First-principles data

At the PBEsol level, Cu₂ZnSiTe₄ [No. 42] shows a median energy of optical excitations of 3.107 eV.
According to HSE06+D3, C22H14N2 [P21/c] (at 1 GPa) has a lattice constant a of 9.310 angstrom, a cell length b of 5.128 angstrom, a lattice constant c of 14.99 angstrom, a mass per unit volume of 1.529 g/cm³, an average nearest-neighbor distance of 1.155 angstrom and a shortest C nearest-neighbour distance of 1.077 angstrom.
At the PET-MAD-S 1.6 (machine-learned potential) level, Ta₅C₆ [No. 65] shows an E_f of -0.2 eV atom⁻¹.
At the r2SCAN level, HfTiZr₂O₂ [No. 1] shows a near-Fermi-level density of states (DOS, window half-width ≈ 0.4 eV) of 0.325 states/eV per atom and a total energy minus that of the Pm configuration in which 46% of pairs are unlike of -1.244 meV per atom.
At the rSCAN level, AlB2-type TiB₂ shows a near-Fermi-level density of states (DOS, window half-width ≈ 0.2 eV) of 0.131 states/eV per atom.
At the EAM (force field) level, MoCo₅Pt₆ [No. 71] (at 4 GPa) shows an atomic volume of 13 Å³/atom.
According to SevenNet-0 (machine-learned potential), CaFeNiSi₂ [No. 5] has an atomic volume of 15 Å³/atom.
According to r2SCAN, Y₄BiS₃ [No. 139] has a C33 of 211.3 GPa, a C44 of 25.58 GPa, a νH of 0.279, a longitudinal acoustic velocity (polycrystalline average) of 4.939 km s⁻¹, a transverse elastic wave velocity in the polycrystal of 2.736 km s⁻¹ and a Debye temperature ΘD from the average sound velocity of 314.8 K.
According to AM05, CaZn₂Ga [No. 166] (cell parameters taken from CaCu₂Ga) has a near-Fermi-level density of states (DOS, window half-width ≈ 0.2 eV) of 0.447 states/eV per atom and a Fermi-surface average of vF of 6.728 10⁵ m/s.
According to r²SCAN-L, Mg3Hg4Se2Te5 [R3m] (remark: doubtful: it includes the strain energy of another functional's geometry) has an E_f of -0.6 eV atom⁻¹.
According to r²SCAN+D3(BJ), TaPtS₄ [No. 10] (at 1 GPa) has a lattice constant a of 5.551 angstrom, a cell length b of 3.498 angstrom, a lattice constant c of 5.983 angstrom, a mass per unit volume of 7.208 g/cm³, an average nearest-neighbor distance of 2.418 angstrom and a shortest Pt nearest-neighbour distance of 2.414 angstrom.
As measured, Cu2Te (phase not stated) has a formation enthalpy of -10 kcal/mol (298 K). According to PET-MAD-S 1.6 (machine-learned potential), Cu2Te [Cmcm] (remark: doubtful: it includes the strain energy of another functional's geometry) has an E_f of 0.0 eV atom⁻¹.
At the PBEsol level, Ta4NbC4 [I4/m] shows a calculated energy gap of 0.0 eV.
According to HSE06, ordered In₀.₅Al₀.₅Te [No. 140] has a calculated minimum direct band gap of 0.401 eV.
According to PBEsol, Nb₃Co₂Mo₂ [No. 166] has a calculated energy gap of 0.0 eV.
According to PBEsol, Ga2PSb [P3m1] (P3m1 order with 25% unlike pairs) has a calculated energy gap of 0.0 eV.
According to PET-OMAD-S+D3(BJ) (machine-learned potential), BaGeAs₂O₈ [No. 12] (under biaxial strain of +0.8% in the (001) plane) has an atomic volume of 14 Å³/atom.
At the r2SCAN level, BaCeMn₂O₆ [No. 123] shows an atomic volume of 12 Å³/atom.
According to r2SCAN, BaSrHg2Sb2 [P-3m1] (at 2 GPa) has a (V − V0)/V0 of -5.209 %.
According to MEAM (force field), Ni₂FeCo [No. 119] has a Hill shear modulus of 83.88 GPa, a Young's modulus E in the Hill approximation of 219.8 GPa, a νH of 0.310, a longitudinal acoustic velocity (polycrystalline average) of 5.974 km s⁻¹, a transverse elastic wave velocity in the polycrystal of 3.135 km s⁻¹ and a Debye temperature ΘD from the average sound velocity of 465.3 K.
In the lab, unstrained TiS2 (P-3m1) shows a refractive index of 3.79 (at 589 nm, only one index listed). At the r2SCAN level, cubic TiS₂ (shear strain of +1.12% between the [001] and [110] directions) shows an optical reflectance for 589 nm light of 44.14 %, a refractive index at 589 nm of 2.501, an extinction coefficient at 589 nm of 2.377, a refractive index at 193 nm of 0.975 and an extinction coefficient at 193 nm of 1.779.
According to PBEsol, Ca₃SO₆ [No. 148] (cell parameters taken from Ca₃SeO₆) has a Debye temperature ΘD from the average sound velocity of 538.0 K.
According to HSE06, Ruddlesden-Popper Ba₂SnO₄ [No. 139] (uniaxial strain ∥ [110]: +2%, transverse dimensions constant) has a calculated energy gap of 4.3 eV.
At the r2SCAN level, LuNbO₄ [No. 141] shows a calculated minimum direct band gap of 4.490 eV.